Simulation summary

NH₂/NH-terminated amorphous Si₃N₄ (4.3 NH₂/nm², 4.3 NH/nm²), (cyclopentadienyl)tris(dimethylamido)hafnium adsorbed on a full inhibitor layer of CF3COOH (bound by CF3COOH + NH2* → C2O2F3* + NH3; 3.4 per nm²), 10 Pa gas pressure, 1.16 nm² cell / transition-state theory on ωB97M-V//r2SCAN+rVV10 (remark: not checked against measurements; one patch of a glass that a learned potential made; the slab has a lower form; with estimated vibrations) / log10 of the equilibrium fractional coverage by the intact molecule, ignoring reactions (250 °C): -7.5
bare Cu(111), H2 adsorbed on a full inhibitor layer of butylphosphonic acid (bound by BuPO3H2 → PC4H10O3* + ½ H2; 5.4 per nm²), 1.48 nm² cell, gas at 10 Pa / transition-state theory on r2SCAN+rVV10 (remark: this method missed its lab check on layers' densities and losses; includes a rearrangement of the surface) / log10 of the equilibrium fractional coverage by the intact molecule, ignoring reactions (250 °C): -6.7
clean (100) surface of TiN, tricarbonyl(2,3-dimethylbutadiene)ruthenium adsorbed on a full inhibitor layer of pyridine (bound by pyridine → C5H4N* + ½ H2; 4.5 per nm²), 10 Pa gas pressure, 1.78 nm² cell / transition-state theory on optB88-vdW//r2SCAN+rVV10 (remark: not checked against measurements; its electronic state is in doubt; with estimated vibrations) / log10 of the equilibrium fractional coverage by the intact molecule, ignoring reactions (250 °C): -9.0
amorphous Al2O3 with 7.2 OH per nm², tricarbonyl(cycloheptatriene)molybdenum adsorbed on a full inhibitor layer of aniline (bound by aniline + OH* → C6H6N* + H2O; 4.5 per nm²), 1.11 nm² cell, gas at 10 Pa / transition-state theory on rev-vdW-DF2//r2SCAN+rVV10 (remark: not checked against measurements; one patch of a glass that a learned potential made; the slab has a lower form; with estimated vibrations) / log10 of the equilibrium fractional coverage by the intact molecule, ignoring reactions (250 °C): -9.9
bare (110) face of tungsten, bis(diethylamino)silane adsorbed on a full inhibitor layer of aniline (bound by aniline → C6H6N* + ½ H2; 2.0 per nm²), 10 Pa gas pressure, 1.48 nm² cell / transition-state theory on optB88-vdW//r2SCAN+rVV10 (remark: not checked against measurements; with estimated vibrations) / log10 of the equilibrium fractional coverage by the intact molecule, ignoring reactions (250 °C): 0.0
amorphous SiO2 with 4.1 OH per nm², tetrakis(ethylmethylamido)hafnium adsorbed on a full inhibitor layer of bis(dimethylamino)dimethylsilane (bound by SiMe2(NMe2)2 + H* → SiC4H12N* + C2H7N; 2.1 per nm²), less one molecule per cell,, 1.45 nm² cell, gas at 10 Pa / transition-state theory on ωB97M-V//r2SCAN+rVV10 (remark: not checked against measurements; one patch of a glass that a learned potential made; the reference layer relaxed to a lower form; the slab has a lower form; with estimated vibrations) / log10 of the equilibrium fractional coverage by the intact molecule, ignoring reactions (250 °C): -7.8
non-crystalline HfO₂ with an areal fluorine density of 6.7 atoms nm⁻², RuO4 adsorbed, 10 Pa gas pressure, 1.19 nm² cell / transition-state theory on HSE06-D3(BJ)//r2SCAN+rVV10 (remark: not checked against measurements; one patch of a glass that a learned potential made; the slab has a lower form) / log10 of the equilibrium fractional coverage by the intact molecule, ignoring reactions (250 °C): -4.0
bare Ru(0001), (2,4-dimethylpentadienyl)(ethylcyclopentadienyl)ruthenium adsorbed on a full inhibitor layer of acetic acid (bound by AcOH → C2H3O2* + ½ H2; 7.6 per nm²), 1.57 nm² cell, gas at 10 Pa / transition-state theory on optB88-vdW//r2SCAN+rVV10 (remark: not checked against measurements; with estimated vibrations) / log10 of the equilibrium fractional coverage by the intact molecule, ignoring reactions (250 °C): -9.7
bare (110) face of molybdenum, tetrakis(dimethylamido)hafnium adsorbed on a full inhibitor layer of ethanol (bound by EtOH → C2H5O* + ½ H2; 5.9 per nm²), less one molecule per cell,, 10 Pa gas pressure, 1.54 nm² cell / transition-state theory on optB88-vdW//r2SCAN+rVV10 (remark: not checked against measurements; the reference layer relaxed to a lower form; with estimated vibrations) / log10 of the equilibrium fractional coverage by the intact molecule, ignoring reactions (250 °C): -8.0
bare Co(0001), MoO2Cl2 adsorbed, 0.84 nm² cell, gas at 10 Pa / transition-state theory on optB88-vdW//r2SCAN+rVV10 (remark: not checked against measurements) / log10 of the equilibrium fractional coverage by the intact molecule, ignoring reactions (250 °C): 0.0